dehydrated amorphous SiO₂ surface exposing strained silicon atoms and bearing 1.4 free OH groups per square nanometer, C atom (in C3H5O2; bonded to 3 H and C) of reacted EtCOOH (split into C3H5O2 (on Si) and H (on O)), surface coverage 0.69 nm⁻²
functional: PBEsol ΔSCF on r2SCAN+rVV10 geometries
remark: not checked against measurements; one small patch, and a learned potential made the glass; the surface is metastable, as it has a lower form; other products may be lower
core-level C 1s binding-energy shift (relative to C bonded to 3 H and C in gaseous EtCOOH): 0.20 eV